DFT (LDA) gives Zr2VCN (C2) a N(E) within ~0.2 eV of EF of 0.467 states/eV per atom.
PBE0 predicts that Sr2Ag2SeTeF2 (P4mm) has a lowest optical-branch frequency at the BZ center (negative for an imaginary mode) of 50.57 cm^-1.
BEEF-vdW predicts that TaTiSi2P2 (P4mm) has a formation energy of -0.64 eV/atom.
HISS gives In3N2P (P3m1) (+3% uniaxial strain along [11-20]) a strain energy per atom of 6.762 meV/atom and a uniaxial stress (tension positive) of 3.971 GPa.
DFT-HSE06 predicts that KIn4 (I4/mmm) has a N(E) within ~0.2 eV of EF of 0.275 states/eV per atom.
PET-OMat-S (machine-learned potential) gives HfAuIn (F-43m) a formation energy of -0.41 eV/atom.
DFT-r2SCAN predicts that AgTi4 (I4/mmm) (remark: doubtful) has a phonon contribution to the basal-plane electrical resistivity at 300 K of 160.8 micro-ohm cm, a ρc (phonon-limited, 300 K) of 148.5 micro-ohm cm, a dimensionless electron–phonon coupling λel-ph of 2.886 and a mean free path of electrons at 300 K of 1.403 nm.
evGW0@PBEsol gives Ge3Se4O2 (P1) a calculated direct gap Eg,dir of 2.761 eV.
DFT-HSE06 gives MgMn2Au3 (P4/mmm) (remark: not the ground state) an average volume per atom of 17.4 Å3/atom.
DFT-PBEsol predicts that TaZrGe2Si2 (C2/m) has a calculated density of 8.110 g/cm^3, an average nearest-neighbor distance of 2.733 angstrom, a cell length a of 9.163 angstrom, a b lattice parameter of 3.351 angstrom, a cell parameter along the c axis of 6.781 angstrom and a β angle of the conventional unit cell of 111.3 deg.
DFT-PBEsol predicts that Cs2LaKI6 (R3) (remark: doubtful) has a reciprocal of the direction-averaged inverse hole effective mass of 1.087 m₀.
r2SCAN+SOC gives ordered Hf0.5Ti1.5MoPt (I4mm) (+2.4% biaxial strain in the (110) plane, other dimensions held) a calculated electronic band gap of 0.00 eV.
DFT-PBEsol predicts that Y3SbSe2 (Immm) has a Debye temperature ΘD from the average sound velocity of 295.1 K.
DFT-r2SCAN predicts that GaAgSrN (P4/nmm) has a calculated density of 6.094 g/cm^3, an average nearest-neighbor distance of 2.213 angstrom, a cell length a of 3.922 angstrom, a cell parameter along the c axis of 9.893 angstrom and an avg. NN distance at the Ag site (8 neighbors) of 2.732 angstrom.
MACE-MPA-0 (machine-learned potential) predicts that ordered Ta0.25Nb0.75AsO (Cm) has a bulk modulus of 71 GPa.
DFT-HSE06 gives LiCu2SbS4 (I-4) an average volume per atom of 20.2 Å3/atom.
DFT-HSE06 predicts that La2ZnSi (Amm2) (remark: doubtful: it includes the strain energy of another functional's geometry) has a formation energy of -0.58 eV/atom.
TASK gives Sr2SSe (P4/mmm) (-0.75% biaxial strain in the (110) plane) a calculated electronic band gap of 3.86 eV.
PET-OMAD-S (machine-learned potential) predicts that Ag2Cu2MgSr (P-3m1) (on the lattice of SrMgCu2Zn2) has a lowest optical-branch frequency at the BZ center (negative for an imaginary mode) of 56.01 cm^-1.
DFT-r2SCAN gives ordered Ga1.5Al0.5PN (Pmm2) a calculated density of 4.427 g/cm^3, an average nearest-neighbor distance of 2.074 angstrom, a cell length a of 3.531 angstrom, a b lattice parameter of 7.016 angstrom, a cell parameter along the c axis of 4.937 angstrom and an average distance d_avg from N to the 4 nearest atoms of 2.030 angstrom.
MACE-MPA-0 (machine-learned potential) predicts that Sc2GeTe (P6_3/mmc) (+1.2% uniaxial strain along [11-20]) (remark: without LO-TO splitting) has an ω_max(Γ) of 245 cm^-1.
DFT-r2SCAN gives γ-TaNO (-4.5% uniaxial strain along [001], other dimensions held) a strain energy per atom of 40.27 meV/atom and a uniaxial stress (tension positive) of -22.03 GPa.
PET-OMat-S (machine-learned potential) predicts that In2ZnBaGe (Imm2) has an isotropic shear modulus μ (Hill approximation) of 12.82 GPa, an E_VRH of 34.47 GPa, a Poisson's ratio (Voigt–Reuss–Hill average) of 0.345, an isotropic aggregate VP of 2.962 km s⁻¹, a S-wave velocity of the polycrystalline material of 1.441 km s⁻¹ and a Debye temperature ΘD from the average sound velocity of 160.3 K.
DFT-r2SCAN gives AlPOTeSe2 (P1) an average volume per atom of 26.1 Å3/atom.